When LaYAs2Te2 (space group P21/m) (2/2 superlattice) is calculated with r2SCAN0 (remark: doubtful), the calculated band gap is 0.3 eV.
We ran DFT-HSE06 on BaSr2Mg (space group P4mm) and found that its calculated band gap is 0.0 eV.
We ran DFT-HSE06 on CaAu3Ga (space group I4mm) and found that its calculated band gap is 0.0 eV.
When HfIrNiSi3 (space group R3m) is calculated with DFT (LDA), the calculated band gap is 0.0 eV.
We ran DFT-HSE06 on BaSrTi2O6 (space group Pmm2) (1 + 1 superlattice) and found that its calculated band gap is 3.5 eV. As measured, Ba0.5Sr0.5TiO3 (alloy, Pm-3m) has an optical gap of 3.96 eV (film).
When Sc2IrCo (space group Fm-3m) is calculated with PBEsol+DMFT, the calculated band gap is 0.0 eV.
We ran DFT-HSE06 on Hf2Zr2FeCoNi2 (space group Amm2) (1/1 superlattice) and found that its calculated band gap is 0.0 eV.
When LaYIr2AlGa2 (space group Cm) (1 + 1 superlattice) is calculated with HSE12s, the calculated band gap is 0.0 eV.